Relaxed structures from a DFT study of an adlayer of SiCl on Si/Ti-terminated Ti5Si3(0001)

They can include metastable forms and reference structures, such as a clean host or a free molecule. Learned potentials proposed many of the starting structures, and made any amorphous part.

A slab (Cl6Si42Ti54, net moment 1.2 μB), relaxed in rev-vdW-DF2 with the first 48 atoms held:
102
Lattice="12.894 0 0 -6.447 11.1665 0 0 0 25" pbc="T T F"
Si 6.447 0.807 6
Si 2.525 1.458 6
Si 10.369 1.458 6
Ti 0 1.858 6
Ti 4.838 2.793 6
Ti 8.056 2.793 6
Si 0 4.529 6
Si 3.922 5.18 6
Si 8.972 5.18 6
Ti 6.447 5.58 6
Ti -1.609 6.515 6
Ti 1.609 6.515 6
Si 6.447 8.251 6
Si -2.525 8.902 6
Si 2.525 8.902 6
Ti 0 9.303 6
Ti -4.838 10.237 6
Ti 4.838 10.237 6
Ti 4.298 0 7.276
Ti 8.596 0 7.276
Ti -2.149 3.722 7.276
Ti 2.149 3.722 7.276
Ti -4.298 7.444 7.276
Ti 4.298 7.444 7.276
Ti 1.609 0.929 8.552
Ti 11.285 0.929 8.552
Ti 6.447 1.864 8.552
Si 3.922 2.264 8.552
Si 8.972 2.264 8.552
Si 0 2.915 8.552
Ti 4.838 4.651 8.552
Ti 8.056 4.651 8.552
Ti 0 5.586 8.552
Si -2.525 5.987 8.552
Si 2.525 5.987 8.552
Si 6.447 6.637 8.552
Ti -1.609 8.373 8.552
Ti 1.609 8.373 8.552
Ti 6.447 9.308 8.552
Si -3.922 9.709 8.552
Si 3.922 9.709 8.552
Si 0 10.36 8.552
Ti 4.298 0 9.829
Ti 8.596 0 9.829
Ti -2.149 3.722 9.829
Ti 2.149 3.722 9.829
Ti -4.298 7.444 9.829
Ti 4.298 7.444 9.829
Ti 4.864 2.827 11.018
Ti -1.569 6.545 10.987
Ti -4.838 10.259 11.029
Ti 4.863 10.253 11
Si 6.455 0.806 11.063
Si 10.366 1.468 11.081
Ti 0.011 1.799 11.066
Ti 8.059 2.821 11.071
Si 0.002 4.494 11.108
Ti 6.46 5.552 11.118
Ti 1.568 6.554 11.083
Si 6.447 8.226 11.067
Si 2.567 8.941 11.122
Ti 0.018 9.327 11.079
Si 2.566 1.499 11.182
Si 3.89 5.206 11.155
Si 9.021 5.206 11.22
Si -2.543 8.927 11.168
Ti 4.331 0.035 12.488
Ti 8.617 0.072 12.482
Ti -2.109 3.653 12.502
Ti 2.105 3.788 12.544
Ti 4.291 7.437 12.515
Ti 8.556 7.445 12.493
Si -2.449 5.984 13.343
Ti 6.35 2.018 13.377
Ti 6.466 9.465 13.376
Si 3.86 2.266 13.537
Si -3.83 9.685 13.515
Si 3.94 9.711 13.51
Ti 1.635 0.891 13.644
Ti 11.275 0.93 13.576
Si 8.929 2.42 13.64
Si 0.007 2.857 13.641
Ti -0.013 5.5 13.579
Ti -1.451 8.309 13.573
Ti 1.635 8.488 13.552
Si -0.032 10.438 13.62
Ti 4.8 4.642 13.684
Si 2.486 6.073 13.683
Si 6.389 6.679 13.701
Ti 8.198 4.851 14.027
Si 7.854 0.7 14.918
Si -3.288 7.529 15.162
Si 6.52 3.481 15.388
Si 0.526 7.341 15.352
Si 7.38 8.261 15.386
Si 6.242 11.053 15.355
Cl 1.712 0.769 16.126
Cl 4.662 4.579 16.144
Cl -0.014 5.4 16.121
Cl 9.229 5.426 16.196
Cl 8.435 0.195 16.829
Cl 6.55 7.696 17.233

A slab (Cl6Si42Ti54, net moment 1.2 μB), relaxed in rev-vdW-DF2 with the first 48 atoms held:
102
Lattice="12.894 0 0 -6.447 11.1665 0 0 0 25" pbc="T T F"
Si 6.447 0.807 6
Si 2.525 1.458 6
Si 10.369 1.458 6
Ti 0 1.858 6
Ti 4.838 2.793 6
Ti 8.056 2.793 6
Si 0 4.529 6
Si 3.922 5.18 6
Si 8.972 5.18 6
Ti 6.447 5.58 6
Ti -1.609 6.515 6
Ti 1.609 6.515 6
Si 6.447 8.251 6
Si -2.525 8.902 6
Si 2.525 8.902 6
Ti 0 9.303 6
Ti -4.838 10.237 6
Ti 4.838 10.237 6
Ti 4.298 0 7.276
Ti 8.596 0 7.276
Ti -2.149 3.722 7.276
Ti 2.149 3.722 7.276
Ti -4.298 7.444 7.276
Ti 4.298 7.444 7.276
Ti 1.609 0.929 8.552
Ti 11.285 0.929 8.552
Ti 6.447 1.864 8.552
Si 3.922 2.264 8.552
Si 8.972 2.264 8.552
Si 0 2.915 8.552
Ti 4.838 4.651 8.552
Ti 8.056 4.651 8.552
Ti 0 5.586 8.552
Si -2.525 5.987 8.552
Si 2.525 5.987 8.552
Si 6.447 6.637 8.552
Ti -1.609 8.373 8.552
Ti 1.609 8.373 8.552
Ti 6.447 9.308 8.552
Si -3.922 9.709 8.552
Si 3.922 9.709 8.552
Si 0 10.36 8.552
Ti 4.298 0 9.829
Ti 8.596 0 9.829
Ti -2.149 3.722 9.829
Ti 2.149 3.722 9.829
Ti -4.298 7.444 9.829
Ti 4.298 7.444 9.829
Ti 4.867 2.805 11.047
Ti -1.601 6.52 11.017
Si -2.559 8.913 11.039
Ti -0.003 9.259 11.005
Si 2.568 1.482 11.148
Si 10.369 1.459 11.09
Ti 0.017 1.824 11.056
Ti 8.042 2.795 11.1
Si -0.006 4.488 11.113
Si 8.992 5.185 11.09
Ti 6.452 5.561 11.141
Ti 1.555 6.544 11.051
Si 6.451 8.232 11.066
Ti -4.849 10.255 11.065
Ti 4.882 10.257 11.064
Si 6.452 0.755 11.162
Si 3.88 5.204 11.19
Si 2.56 8.928 11.19
Ti 8.668 0.064 12.545
Ti 10.714 3.647 12.496
Ti 2.118 3.729 12.513
Ti 4.346 7.463 12.534
Ti 8.57 7.451 12.465
Ti -2.176 11.13 12.501
Ti -1.474 8.383 13.312
Ti 1.48 0.812 13.502
Si 3.859 2.231 13.538
Ti 8.089 4.695 13.504
Ti 0.05 5.594 13.52
Si -2.482 5.969 13.518
Ti 6.53 9.347 13.461
Si 0.024 10.396 13.486
Ti 11.251 1.011 13.603
Ti 6.381 1.851 13.595
Si 0.006 2.918 13.614
Si 2.534 6.011 13.552
Si 6.468 6.666 13.74
Ti 1.602 8.393 13.725
Si -3.827 9.642 13.714
Si 3.973 9.713 13.652
Si 8.941 2.31 13.783
Ti 4.802 4.642 13.752
Si -0.311 7.228 15.376
Si 5.938 10.623 15.38
Si -2.584 8.07 15.621
Si 7.748 3.194 15.74
Si 9.239 5.968 15.694
Si 6.881 5.423 15.858
Cl 6.205 1.607 16.007
Cl 4.313 4.66 16.026
Cl 11.127 1.002 16.175
Cl 1.432 8.513 16.159
Cl -2.668 4.829 17.174
Cl -2.916 9.402 17.201

A slab (Cl6Si42Ti54, net moment 1.2 μB), relaxed in rev-vdW-DF2 with the first 48 atoms held:
102
Lattice="12.894 0 0 -6.447 11.1665 0 0 0 25" pbc="T T F"
Si 6.447 0.807 6
Si 2.525 1.458 6
Si 10.369 1.458 6
Ti 0 1.858 6
Ti 4.838 2.793 6
Ti 8.056 2.793 6
Si 0 4.529 6
Si 3.922 5.18 6
Si 8.972 5.18 6
Ti 6.447 5.58 6
Ti -1.609 6.515 6
Ti 1.609 6.515 6
Si 6.447 8.251 6
Si -2.525 8.902 6
Si 2.525 8.902 6
Ti 0 9.303 6
Ti -4.838 10.237 6
Ti 4.838 10.237 6
Ti 4.298 0 7.276
Ti 8.596 0 7.276
Ti -2.149 3.722 7.276
Ti 2.149 3.722 7.276
Ti -4.298 7.444 7.276
Ti 4.298 7.444 7.276
Ti 1.609 0.929 8.552
Ti 11.285 0.929 8.552
Ti 6.447 1.864 8.552
Si 3.922 2.264 8.552
Si 8.972 2.264 8.552
Si 0 2.915 8.552
Ti 4.838 4.651 8.552
Ti 8.056 4.651 8.552
Ti 0 5.586 8.552
Si -2.525 5.987 8.552
Si 2.525 5.987 8.552
Si 6.447 6.637 8.552
Ti -1.609 8.373 8.552
Ti 1.609 8.373 8.552
Ti 6.447 9.308 8.552
Si -3.922 9.709 8.552
Si 3.922 9.709 8.552
Si 0 10.36 8.552
Ti 4.298 0 9.829
Ti 8.596 0 9.829
Ti -2.149 3.722 9.829
Ti 2.149 3.722 9.829
Ti -4.298 7.444 9.829
Ti 4.298 7.444 9.829
Ti 8.039 2.82 11.046
Ti 1.592 6.542 11.047
Ti -4.855 10.264 11.047
Si 6.437 0.809 11.126
Si 2.571 1.479 11.101
Si 10.334 1.482 11.114
Ti 0.007 1.847 11.086
Ti 4.86 2.823 11.055
Si -0.01 4.532 11.124
Si 3.887 5.204 11.114
Si 9.018 5.202 11.098
Ti 6.454 5.569 11.085
Ti -1.587 6.546 11.055
Si 6.437 8.253 11.124
Si -2.56 8.926 11.114
Si 2.571 8.924 11.101
Ti 0.007 9.291 11.086
Ti 4.86 10.268 11.055
Ti 4.319 0.002 12.533
Ti -2.127 3.725 12.533
Ti 2.115 3.721 12.485
Ti 4.32 7.446 12.534
Ti 8.562 7.443 12.484
Ti 2.115 11.165 12.485
Ti 1.584 0.844 13.45
Ti 8.032 4.567 13.445
Ti 11.227 0.886 13.504
Ti 4.779 4.608 13.503
Ti -1.667 8.33 13.503
Ti 1.585 8.29 13.45
Ti 6.426 1.9 13.635
Si 3.847 2.24 13.615
Si 8.973 2.24 13.586
Ti -0.021 5.619 13.631
Si -2.6 5.962 13.616
Si 2.526 5.962 13.587
Ti 6.426 9.339 13.632
Si -3.921 9.684 13.587
Si 3.848 9.684 13.614
Si -0.006 2.902 13.719
Si 6.441 6.622 13.72
Si -0.006 10.348 13.72
Si 12.492 0.134 15.475
Si 6.053 3.873 15.476
Si -0.402 7.58 15.475
Si 1.187 1.801 15.659
Si 7.66 5.528 15.653
Si 1.187 9.248 15.66
Cl 6.439 1.829 16.173
Cl -0.011 5.542 16.173
Cl 6.435 9.261 16.173
Cl 1.755 2.898 17.307
Cl 8.245 6.63 17.291
Cl 1.751 10.345 17.308

A slab (Cl8Si44Ti54, net moment 1.1 μB), relaxed in rev-vdW-DF2 with the first 48 atoms held:
106
Lattice="12.894 0 0 -6.447 11.1665 0 0 0 25" pbc="T T F"
Si 6.447 0.807 6
Si 2.525 1.458 6
Si 10.369 1.458 6
Ti 0 1.858 6
Ti 4.838 2.793 6
Ti 8.056 2.793 6
Si 0 4.529 6
Si 3.922 5.18 6
Si 8.972 5.18 6
Ti 6.447 5.58 6
Ti -1.609 6.515 6
Ti 1.609 6.515 6
Si 6.447 8.251 6
Si -2.525 8.902 6
Si 2.525 8.902 6
Ti 0 9.303 6
Ti -4.838 10.237 6
Ti 4.838 10.237 6
Ti 4.298 0 7.276
Ti 8.596 0 7.276
Ti -2.149 3.722 7.276
Ti 2.149 3.722 7.276
Ti -4.298 7.444 7.276
Ti 4.298 7.444 7.276
Ti 1.609 0.929 8.552
Ti 11.285 0.929 8.552
Ti 6.447 1.864 8.552
Si 3.922 2.264 8.552
Si 8.972 2.264 8.552
Si 0 2.915 8.552
Ti 4.838 4.651 8.552
Ti 8.056 4.651 8.552
Ti 0 5.586 8.552
Si -2.525 5.987 8.552
Si 2.525 5.987 8.552
Si 6.447 6.637 8.552
Ti -1.609 8.373 8.552
Ti 1.609 8.373 8.552
Ti 6.447 9.308 8.552
Si -3.922 9.709 8.552
Si 3.922 9.709 8.552
Si 0 10.36 8.552
Ti 4.298 0 9.829
Ti 8.596 0 9.829
Ti -2.149 3.722 9.829
Ti 2.149 3.722 9.829
Ti -4.298 7.444 9.829
Ti 4.298 7.444 9.829
Si 2.539 1.48 11.025
Ti -0.015 1.82 11.043
Ti 8.045 2.808 11.039
Ti 6.421 5.532 11.049
Ti 1.558 6.522 11.016
Ti -4.925 10.269 10.981
Ti 4.857 2.811 11.115
Si -0.01 4.489 11.143
Si 8.991 5.194 11.137
Ti -1.595 6.552 11.085
Si 6.434 8.199 11.099
Si 2.505 8.902 11.084
Ti -0.032 9.283 11.075
Ti 4.837 10.227 11.117
Si 6.466 0.779 11.155
Si 10.327 1.465 11.214
Si 3.869 5.201 11.152
Si -2.583 8.958 11.168
Ti 4.311 0.143 12.499
Ti -2.152 3.743 12.522
Ti 2.162 3.688 12.509
Ti 4.255 7.484 12.456
Ti 8.569 7.453 12.46
Ti 2.169 11.077 12.557
Ti 1.559 0.999 13.378
Ti 6.487 9.365 13.448
Si -3.939 9.84 13.37
Si 9.001 2.22 13.54
Si 2.451 5.99 13.485
Si 6.462 6.634 13.498
Ti 6.482 1.891 13.614
Si -0.004 2.953 13.579
Ti 8.013 4.568 13.605
Ti -0.032 5.598 13.59
Si -2.544 5.992 13.57
Ti 1.554 8.364 13.573
Si -0.046 10.375 13.604
Ti 11.332 0.933 13.721
Ti 4.762 4.766 13.681
Ti -1.73 8.444 13.693
Si 3.971 9.706 13.726
Si 3.911 2.359 13.779
Si -4.124 8.024 14.942
Si 4.851 7.658 15.047
Si -0.263 7.567 15.369
Si -6.005 11.111 15.374
Si 6.135 3.86 15.489
Si 2.855 0.581 15.582
Si -2.314 9.754 15.746
Si 6.797 8.802 16.031
Cl 6.516 1.786 16.13
Cl 8.127 4.678 16.105
Cl 11.508 0.95 16.233
Cl -0.056 5.552 16.169
Cl 1.552 8.456 16.165
Cl 2.987 1.881 17.224
Cl -1.902 9.459 17.793
Cl 6.71 8.571 18.085

A slab (Cl8Si44Ti54, net moment 1.3 μB), relaxed in rev-vdW-DF2 with the first 48 atoms held:
106
Lattice="12.894 0 0 -6.447 11.1665 0 0 0 25" pbc="T T F"
Si 6.447 0.807 6
Si 2.525 1.458 6
Si 10.369 1.458 6
Ti 0 1.858 6
Ti 4.838 2.793 6
Ti 8.056 2.793 6
Si 0 4.529 6
Si 3.922 5.18 6
Si 8.972 5.18 6
Ti 6.447 5.58 6
Ti -1.609 6.515 6
Ti 1.609 6.515 6
Si 6.447 8.251 6
Si -2.525 8.902 6
Si 2.525 8.902 6
Ti 0 9.303 6
Ti -4.838 10.237 6
Ti 4.838 10.237 6
Ti 4.298 0 7.276
Ti 8.596 0 7.276
Ti -2.149 3.722 7.276
Ti 2.149 3.722 7.276
Ti -4.298 7.444 7.276
Ti 4.298 7.444 7.276
Ti 1.609 0.929 8.552
Ti 11.285 0.929 8.552
Ti 6.447 1.864 8.552
Si 3.922 2.264 8.552
Si 8.972 2.264 8.552
Si 0 2.915 8.552
Ti 4.838 4.651 8.552
Ti 8.056 4.651 8.552
Ti 0 5.586 8.552
Si -2.525 5.987 8.552
Si 2.525 5.987 8.552
Si 6.447 6.637 8.552
Ti -1.609 8.373 8.552
Ti 1.609 8.373 8.552
Ti 6.447 9.308 8.552
Si -3.922 9.709 8.552
Si 3.922 9.709 8.552
Si 0 10.36 8.552
Ti 4.298 0 9.829
Ti 8.596 0 9.829
Ti -2.149 3.722 9.829
Ti 2.149 3.722 9.829
Ti -4.298 7.444 9.829
Ti 4.298 7.444 9.829
Si 2.533 1.473 11.05
Ti -0.007 1.826 11.039
Ti 6.441 5.526 11.033
Ti 1.57 6.531 11.041
Ti -4.906 10.255 11.027
Si 6.457 0.79 11.082
Si 10.348 1.469 11.143
Ti 4.84 2.808 11.1
Ti 8.05 2.805 11.051
Si 0.002 4.485 11.14
Si 3.883 5.206 11.132
Ti -1.585 6.533 11.05
Si 6.428 8.208 11.111
Si 2.544 8.915 11.081
Ti -0.012 9.27 11.105
Ti 4.85 10.245 11.073
Si 8.999 5.192 11.185
Si -2.564 8.933 11.183
Ti 8.556 7.473 12.434
Ti 4.296 0.071 12.471
Ti 2.193 3.714 12.532
Ti 10.741 3.701 12.521
Ti 4.277 7.475 12.513
Ti 2.184 11.155 12.516
Ti 1.625 1.031 13.461
Ti 6.473 1.964 13.451
Ti -0.06 5.609 13.525
Si -2.56 5.971 13.494
Si 6.417 6.589 13.487
Ti 1.626 8.392 13.494
Si -3.963 9.807 13.497
Ti 11.321 0.929 13.614
Si 8.987 2.235 13.619
Si 0.01 2.956 13.564
Ti 4.784 4.711 13.604
Si 2.495 6.01 13.562
Ti 6.454 9.231 13.609
Si -0.011 10.422 13.567
Ti 7.994 4.594 13.725
Si 3.951 9.719 13.654
Si 3.936 2.268 13.781
Ti -1.807 8.422 13.948
Si -4.233 7.599 14.909
Si 0.257 0.052 15.301
Si 0.373 7.333 15.344
Si 5.908 3.158 15.452
Si -0.261 9.448 15.714
Si 2.684 0.582 15.767
Cl 8.319 5.395 16.01
Cl 4.713 4.805 16.145
Si -2.975 9.527 16.099
Cl 11.407 0.984 16.238
Si 7.431 9.199 16.187
Cl 0.056 5.433 16.254
Cl 0.355 10.697 17.232
Cl 2.772 1.848 17.433
Cl 6.545 8.456 17.901
Cl -2.595 8.932 18.09

A slab (Cl8Si44Ti54, net moment 1.2 μB), relaxed in rev-vdW-DF2 with the first 48 atoms held:
106
Lattice="12.894 0 0 -6.447 11.1665 0 0 0 25" pbc="T T F"
Si 6.447 0.807 6
Si 2.525 1.458 6
Si 10.369 1.458 6
Ti 0 1.858 6
Ti 4.838 2.793 6
Ti 8.056 2.793 6
Si 0 4.529 6
Si 3.922 5.18 6
Si 8.972 5.18 6
Ti 6.447 5.58 6
Ti -1.609 6.515 6
Ti 1.609 6.515 6
Si 6.447 8.251 6
Si -2.525 8.902 6
Si 2.525 8.902 6
Ti 0 9.303 6
Ti -4.838 10.237 6
Ti 4.838 10.237 6
Ti 4.298 0 7.276
Ti 8.596 0 7.276
Ti -2.149 3.722 7.276
Ti 2.149 3.722 7.276
Ti -4.298 7.444 7.276
Ti 4.298 7.444 7.276
Ti 1.609 0.929 8.552
Ti 11.285 0.929 8.552
Ti 6.447 1.864 8.552
Si 3.922 2.264 8.552
Si 8.972 2.264 8.552
Si 0 2.915 8.552
Ti 4.838 4.651 8.552
Ti 8.056 4.651 8.552
Ti 0 5.586 8.552
Si -2.525 5.987 8.552
Si 2.525 5.987 8.552
Si 6.447 6.637 8.552
Ti -1.609 8.373 8.552
Ti 1.609 8.373 8.552
Ti 6.447 9.308 8.552
Si -3.922 9.709 8.552
Si 3.922 9.709 8.552
Si 0 10.36 8.552
Ti 4.298 0 9.829
Ti 8.596 0 9.829
Ti -2.149 3.722 9.829
Ti 2.149 3.722 9.829
Ti -4.298 7.444 9.829
Ti 4.298 7.444 9.829
Ti 6.443 5.536 11.037
Ti 1.584 6.535 11.035
Ti -4.911 10.265 11.024
Si 6.455 0.794 11.072
Si 2.548 1.474 11.084
Si 10.345 1.464 11.146
Ti -0.002 1.837 11.053
Ti 4.857 2.819 11.084
Ti 8.05 2.806 11.056
Si 3.884 5.205 11.131
Ti -1.58 6.547 11.05
Si 6.426 8.218 11.106
Si 2.547 8.919 11.069
Ti -0.01 9.283 11.128
Ti 4.85 10.247 11.069
Si 0.007 4.494 11.188
Si 9.005 5.189 11.187
Si -2.569 8.939 11.156
Ti 8.545 7.463 12.425
Ti 4.341 0.05 12.492
Ti 2.201 3.697 12.536
Ti 10.749 3.682 12.527
Ti 4.283 7.472 12.501
Ti 2.14 11.142 12.506
Si -3.969 9.804 13.447
Ti 1.648 1.019 13.517
Ti 6.478 1.906 13.477
Si -2.562 5.945 13.451
Si 2.508 5.99 13.55
Si 6.412 6.587 13.502
Ti 1.616 8.337 13.452
Ti 11.305 0.925 13.59
Si 8.983 2.227 13.616
Si 0.019 2.962 13.588
Ti 4.791 4.705 13.605
Ti 6.447 9.227 13.61
Si 3.964 2.269 13.733
Ti 7.991 4.587 13.723
Ti -0.031 5.681 13.65
Ti -1.821 8.381 13.711
Si 3.924 9.698 13.663
Si -0.034 10.346 13.727
Si -4.218 7.654 14.877
Si 0.191 0.02 15.282
Si 5.902 3.139 15.44
Si -0.206 7.66 15.469
Si 1.334 9.398 15.623
Si 2.59 0.223 15.864
Cl 8.365 5.513 16.007
Si -2.576 9.362 15.959
Cl 4.694 4.762 16.161
Cl 0.023 5.58 16.185
Si 7.544 9.256 16.195
Cl 11.4 0.954 16.274
Cl 1.57 10.692 17.198
Cl 2.772 1.413 17.584
Cl 6.813 8.577 18.005
Cl -2.3 8.853 17.982

A slab (Cl9Si45Ti54, net moment 1 μB), relaxed in rev-vdW-DF2 with the first 48 atoms held:
108
Lattice="12.894 0 0 -6.447 11.1665 0 0 0 25" pbc="T T F"
Si 6.447 0.807 6
Si 2.525 1.458 6
Si 10.369 1.458 6
Ti 0 1.858 6
Ti 4.838 2.793 6
Ti 8.056 2.793 6
Si 0 4.529 6
Si 3.922 5.18 6
Si 8.972 5.18 6
Ti 6.447 5.58 6
Ti -1.609 6.515 6
Ti 1.609 6.515 6
Si 6.447 8.251 6
Si -2.525 8.902 6
Si 2.525 8.902 6
Ti 0 9.303 6
Ti -4.838 10.237 6
Ti 4.838 10.237 6
Ti 4.298 0 7.276
Ti 8.596 0 7.276
Ti -2.149 3.722 7.276
Ti 2.149 3.722 7.276
Ti -4.298 7.444 7.276
Ti 4.298 7.444 7.276
Ti 1.609 0.929 8.552
Ti 11.285 0.929 8.552
Ti 6.447 1.864 8.552
Si 3.922 2.264 8.552
Si 8.972 2.264 8.552
Si 0 2.915 8.552
Ti 4.838 4.651 8.552
Ti 8.056 4.651 8.552
Ti 0 5.586 8.552
Si -2.525 5.987 8.552
Si 2.525 5.987 8.552
Si 6.447 6.637 8.552
Ti -1.609 8.373 8.552
Ti 1.609 8.373 8.552
Ti 6.447 9.308 8.552
Si -3.922 9.709 8.552
Si 3.922 9.709 8.552
Si 0 10.36 8.552
Ti 4.298 0 9.829
Ti 8.596 0 9.829
Ti -2.149 3.722 9.829
Ti 2.149 3.722 9.829
Ti -4.298 7.444 9.829
Ti 4.298 7.444 9.829
Ti 0.009 1.8 11.041
Ti 4.861 2.805 11.011
Si 3.899 5.209 11.033
Ti 6.482 5.544 11.013
Ti -1.552 6.509 10.984
Si -2.509 8.915 10.996
Ti 4.881 10.247 11.003
Ti 8.012 2.849 11.107
Ti 1.548 6.548 11.082
Si 6.462 8.212 11.106
Ti 0.045 9.289 11.055
Si 6.456 0.785 11.159
Si 2.563 1.464 11.224
Si 10.34 1.474 11.16
Si 0.007 4.461 11.168
Si 9.04 5.218 11.172
Ti -4.828 10.225 11.179
Si 2.587 8.927 11.25
Ti 8.575 0.055 12.533
Ti 10.744 3.708 12.518
Ti 2.208 3.765 12.483
Ti 4.341 7.389 12.528
Ti -4.23 7.545 12.485
Ti -2.112 11.066 12.521
Ti -1.394 8.309 13.246
Ti 5.158 4.497 13.262
Si 4.025 2.233 13.428
Si 6.536 6.584 13.445
Si 3.934 9.755 13.39
Si 0.019 2.909 13.494
Si -2.46 6.028 13.456
Si 2.482 6.058 13.528
Ti 6.404 9.304 13.499
Si 9.008 2.277 13.64
Ti 11.372 0.899 13.67
Ti 6.511 1.852 13.677
Ti 8.208 4.698 13.695
Ti 0.017 5.578 13.689
Si 0.044 10.338 13.67
Si -3.922 9.79 13.81
Ti 1.705 1.056 13.877
Ti 1.719 8.415 13.958
Si 2.906 3.996 14.862
Si 4.58 7.504 15.078
Si 8.296 7.759 15.071
Si 6.336 3.925 15.445
Si -0.288 7.659 15.488
Si -6.208 11.006 15.51
Si -2.468 8.734 15.639
Cl 11.161 0.849 16.11
Si 4.48 5.3 16.128
Cl -0.291 5.428 16.103
Cl 2.235 2.353 16.181
Cl 2.824 8.501 16.213
Si 6.407 8.738 16.157
Cl 6.323 1.904 16.257
Cl 8.227 4.645 16.268
Cl -2.385 10.128 17.187
Cl 4.122 5.086 18.171
Cl 6.242 8.406 18.199

A slab (Cl9Si45Ti54, net moment 1 μB), relaxed in rev-vdW-DF2 with the first 48 atoms held:
108
Lattice="12.894 0 0 -6.447 11.1665 0 0 0 25" pbc="T T F"
Si 6.447 0.807 6
Si 2.525 1.458 6
Si 10.369 1.458 6
Ti 0 1.858 6
Ti 4.838 2.793 6
Ti 8.056 2.793 6
Si 0 4.529 6
Si 3.922 5.18 6
Si 8.972 5.18 6
Ti 6.447 5.58 6
Ti -1.609 6.515 6
Ti 1.609 6.515 6
Si 6.447 8.251 6
Si -2.525 8.902 6
Si 2.525 8.902 6
Ti 0 9.303 6
Ti -4.838 10.237 6
Ti 4.838 10.237 6
Ti 4.298 0 7.276
Ti 8.596 0 7.276
Ti -2.149 3.722 7.276
Ti 2.149 3.722 7.276
Ti -4.298 7.444 7.276
Ti 4.298 7.444 7.276
Ti 1.609 0.929 8.552
Ti 11.285 0.929 8.552
Ti 6.447 1.864 8.552
Si 3.922 2.264 8.552
Si 8.972 2.264 8.552
Si 0 2.915 8.552
Ti 4.838 4.651 8.552
Ti 8.056 4.651 8.552
Ti 0 5.586 8.552
Si -2.525 5.987 8.552
Si 2.525 5.987 8.552
Si 6.447 6.637 8.552
Ti -1.609 8.373 8.552
Ti 1.609 8.373 8.552
Ti 6.447 9.308 8.552
Si -3.922 9.709 8.552
Si 3.922 9.709 8.552
Si 0 10.36 8.552
Ti 4.298 0 9.829
Ti 8.596 0 9.829
Ti -2.149 3.722 9.829
Ti 2.149 3.722 9.829
Ti -4.298 7.444 9.829
Ti 4.298 7.444 9.829
Ti 4.885 2.841 11.008
Ti 8.055 2.815 11.047
Ti -1.588 6.53 11.043
Ti 1.562 6.547 11.016
Si -2.534 8.931 11.03
Ti 0.013 9.291 11.039
Si 6.463 0.792 11.137
Ti 0.02 1.819 11.1
Si 0 4.496 11.057
Si 3.875 5.204 11.149
Si 8.993 5.212 11.131
Ti 6.43 5.551 11.059
Si 6.466 8.21 11.116
Ti 4.854 10.227 11.057
Ti -4.847 10.259 11.139
Si 2.582 1.484 11.207
Si 10.35 1.472 11.155
Si 2.546 8.926 11.186
Ti 4.289 7.443 12.428
Ti 8.601 0.022 12.514
Ti 2.118 3.72 12.472
Ti -2.148 3.751 12.483
Ti -4.245 7.541 12.528
Ti -2.104 11.141 12.522
Ti -1.447 8.394 13.347
Si 4.064 2.329 13.393
Ti -0.016 5.623 13.418
Si 2.476 5.991 13.485
Si 6.499 6.66 13.459
Ti 6.444 9.409 13.451
Si 3.907 9.697 13.506
Ti 11.299 0.872 13.621
Ti 6.547 1.912 13.596
Si 9.024 2.281 13.558
Si -0.054 2.914 13.622
Ti 8.108 4.641 13.607
Si -2.5 6.017 13.595
Si 0.046 10.39 13.613
Ti 4.828 4.78 13.739
Si -3.943 9.873 13.737
Ti 1.583 8.375 13.907
Ti 1.776 1.161 14.037
Si 4.711 7.557 14.913
Si 8.25 7.904 15.065
Si 3.011 3.765 15.169
Si -0.739 7.008 15.311
Si 0.786 4.381 15.424
Si 6.294 3.887 15.46
Si -2.545 8.964 15.55
Si -6.332 11.106 15.501
Cl 11.018 0.839 16.06
Cl 6.464 1.81 16.114
Si 6.317 8.83 16.117
Cl 2.883 1.759 16.233
Cl 8.238 4.638 16.165
Cl 1.901 8.55 16.16
Cl -0.02 3.611 17.193
Cl -2.148 10.071 17.246
Cl -1.072 6.814 17.353
Cl 6.238 8.484 18.161
